DFT results

At the PBEsol ΔSCF on r2SCAN+rVV10 geometries level, a C atom (in C3H8Si; bonded to 2 H and Si, and to Si of the surface) of reacted SiMe3Cl (split into C3H8Si (on N and Si), H (on N) and Cl (on Si)) on β-Si$_{3}$N$_{4}$ (0001) surface without adsorbates (at a coverage of 0.67/nm²) (remark: not checked against measurements; the surface is metastable, as it has a lower form; other products may be lower) shows a C 1s binding energy shift relative to C bonded to 3 H and one Si in gas-phase SiMe3Cl of -1.21 eV. According to r2SCAN ΔSCF on r2SCAN+rVV10 geometries, a C atom (in C6H16HfN2; bonded to 3 H and N; C-N 1.47 Å) of reacted Hf(NEtMe)4 (split into C6H16HfN2 (on O and Si) and 2 × C3H8N (on Si)) on amorphous SiO$_{2}$ after drying, with 1.4 free OH/nm² and exposed, strained Si centers (at a coverage of 0.69/nm²) (remark: not checked against measurements; one small patch, and a learned potential made the glass; the surface is metastable, as it has a lower form; other products may be lower) has a ΔBE(C 1s) relative to C bonded to 3 H and 1 N in Hf(NEtMe)4(g) of -0.11 eV, a C 1s core-level shift in the initial-state approximation, referenced to C bonded to 3 H and one N in the free Hf(NEtMe)4 molecule of 0.56 eV and a contribution of final-state effects to the C 1s XPS shift relative to carbon bonded to 3 H and N in gaseous tetrakis(ethylmethylamido)hafnium of -0.67 eV. At the PBEsol ΔSCF on r2SCAN geometries level, the C$_{S}$-V$_{S}$ associate in molybdenite (moly disulfide) (space group P6$_{3}$/mmc) (2H polytype, at the measured lattice, charge 0, atom: C with 3 Mo at 1.96 Å, part of the defect) (remark: such values missed their lab check) shows a ΔE$_{B}$(C 1s) relative to C_S (q = -2) of 1.62 eV. At the RPBE ΔSCF on r2SCAN+rVV10 geometries level, a C atom (bonded to H and 2 C, and to 2 Ru of the surface; one of 2 alike) of intact adsorbed RuCp2 on clean (0001) surface of ruthenium (at a coverage of 0.99/nm²) (remark: not checked against measurements; partly dissociated, with a bond stretched by over 18%; at best metastable, as a reacted form is lower) shows a C 1s core-level shift relative to C bonded to H, 2 C and Ru in gas-phase RuCp2 (adsorbate-free surface's work function added) of -0.53 eV. At the PBEsol ΔSCF on r2SCAN+rVV10 geometries level, a C atom (in CH3Al; bonded to 3 H and Al) of reacted AlHMe2 (split into CH3Al (on Ir and O), H (on Ir) and CH3 (on O)) on Ir(111) with one fcc-bound O atom per four top-layer Ir atoms (2×2 periodicity) (at a coverage of 0.98/nm²) (remark: not checked against measurements; other products may be lower) shows a core-level C 1s binding-energy shift (relative to C bonded to 3 H and Al in gaseous AlHMe2, after adding the adsorbate-free surface's work function) of -0.86 eV. According to PBEsol ΔSCF on r2SCAN+rVV10 geometries, a C atom (in C2H6HfN; bonded to 3 H and N; one of 2 alike) of the adsorbed product of the step O-H* + (O)2Hf(NMe2)2* → (O)3Hf(NMe2)* + HNMe2 (earlier: Hf(NMe2)4 binds at O-H and loses NMe2 as HNMe2, then the grafted group loses NMe2 as HNMe2 to another O-H) on hydroxylated ($\bar{1}$11) face of monoclinic-phase HfO$_{2}$ bearing 2.3 terminal and 2.3 bridging OH groups per square nanometer (at a coverage of 0.76/nm²) (remark: not checked against measurements; the product may have lower forms) has a C 1s CLS vs. the C site with one N and 3 H as bonded neighbours in gas-phase TDMAHf of -0.55 eV. At the PBEsol ΔSCF on r2SCAN+rVV10 geometries level, a C atom (in C3H9Si; bonded to 3 H and Si; one of 3 alike) of the adsorbed product of the step O-H* + SiMe3(NMe2) → O-SiMe3* + HNMe2 on hydroxylated hexagonal La$_{2}$O$_{3}$(0001) surface at a coverage of 10.0 OH nm⁻² (at a coverage of 0.83/nm²) (remark: not checked against measurements; one of several forms of this termination; the surface is metastable, as it has a lower form; the product may have lower forms; a little less sure, as it converged slowly) shows a binding-energy offset of the C 1s XPS peak from that of C bonded to 3 H and one Si in gas-phase N-(trimethylsilyl)dimethylamine of -1.61 eV. According to HSE06 ΔSCF on r2SCAN+rVV10 geometries, a C atom (in CH3; bonded to 3 H, and to Si of the surface) of reacted Pt(MeCp)Me3 (split into C8H13Pt (on Si) and CH3 (on Si)) on bare Si(100) in the p(2×2) buckled-dimer reconstruction (at a coverage of 0.85/nm²) (remark: not checked against measurements; other products may be lower) has a core-level C 1s binding-energy shift (relative to C bonded to 3 H and Pt in gaseous Pt(MeCp)Me3) of -0.24 eV.